First-principles data

* HgCo2S4 (Fd-3m), compare: mixture: LDA against the same mixture relaxed again E(compound) − E(competing-phase mixture) in DFT-LDA 24 meV atom⁻¹
* Mg4PtCu (I422), compare: mixture: LDA against the same mixture relaxed again E(compound) − E(competing-phase mixture) in DFT-LDA 18 meV atom⁻¹
* ZrTi5N6 (C2/m), compare: mixture: LDA against the same mixture relaxed again E(compound) − E(competing-phase mixture) in DFT-LDA 39 meV atom⁻¹
* TiP2 (Pnma), compare: mixture: LDA against the same mixture relaxed again E(compound) − E(competing-phase mixture) in DFT-LDA -115 meV atom⁻¹
* Sb(SH)S (Pnma), compare: mixture: LDA against the same mixture relaxed again E(compound) − E(competing-phase mixture) in DFT-LDA -11 meV atom⁻¹
* Sc3RhC4 (C2/m), compare: mixture: LDA against the same mixture relaxed again E(compound) − E(competing-phase mixture) in DFT-LDA -72 meV atom⁻¹
* Hf2ZrC2 (R-3m), compare: mixture: LDA against the same mixture relaxed again E(compound) − E(competing-phase mixture) in DFT-LDA 49 meV atom⁻¹
* Th2GeN2 (I4/mmm), compare: mixture: LDA against the same mixture relaxed again E(compound) − E(competing-phase mixture) in DFT-LDA 101 meV atom⁻¹
* SrZrSe3 (Pnma), compare: mixture: LDA against the same mixture relaxed again E(compound) − E(competing-phase mixture) in DFT-LDA -1 meV atom⁻¹
* ScBC (Cmcm), compare: mixture: LDA against the same mixture relaxed again E(compound) − E(competing-phase mixture) in DFT-LDA 131 meV atom⁻¹